K3ZnF6 (potassium zinc fluoride) [P-1], under biaxial strain of +3% in the (001) plane | SOGGA | energy difference ΔE with respect to the unstrained lattice 0.827 meV per atom | mean in-plane stress σ∥ (positive = tensile) 0.219 GPa
Cd1 Pb1 Se1 Te1 [P3m1], at 1.5 GPa | r²SCAN+D3(BJ) | cell volume per atom 32.1 Å^3/atom
Y2AgF8 (yttrium silver fluoride) [C2/m] | LDA | electronic density of states near the Fermi level (within about 0.4 eV) 0.226 states/eV per atom
Cs2TlCl3 (cesium thallium chloride) [Immm], (001) biaxial strain, ε∥ = +1.5%, ε⊥ = 0 | r2SCAN | energy difference ΔE with respect to the unstrained lattice 1.933 meV per atom | mean in-plane stress σ∥ (positive = tensile) 0.504 GPa